In2SSeTe (R3m), on the lattice of Sb2SSeTe
functional: PBE+D3(BJ)
remark: doubtful: the result may have an error that comes from the set-up or the analysis
In-site bond distance averaged over the first neighbor shell: 2.803 Å

In4N3F3 (C2)
functional: PBEsol
In-site bond distance averaged over the first neighbor shell: 2.226 Å

ScInO3 (Cm)
functional: r2SCAN
In-site bond distance averaged over the first neighbor shell: 2.158 Å

In4S3Te3 (C2/m)
functional: r2SCAN+D3(BJ)
In-site bond distance averaged over the first neighbor shell: 2.756 Å

Sb2In2Se3Te3 (Pm)
functional: PBE+D3(BJ)
In-site bond distance averaged over the first neighbor shell: 2.804 Å